Computed values

[PBEsol ΔSCF on r2SCAN+rVV10 geometries] Si(100)-(2×1), with one H on each dimer atom, F atom (bonded to Ta; F-Ta 1.87 Å; one of 4 alike) of intact adsorbed TaF5, coverage 0.85 per nm² (remark: not checked against measurements; less sure, as electrons probably drifted into a level that the hole pulls down): F 1s binding energy shift with respect to the mean F bonded to Ta in the free TaF5 molecule (5 atoms) = -2.54 eV
[PBEsol ΔSCF on r2SCAN+rVV10 geometries] bare MgO(100), F atom (bonded to Mo; one of 2 alike) of intact adsorbed MoF6, coverage 0.71 per nm² (remark: not checked against measurements; a bond of the surface opens; less sure, as electrons probably drifted into a level that the hole pulls down): F 1s BE shift (reference: F attached to Mo in MoF6 vapor) = -3.94 eV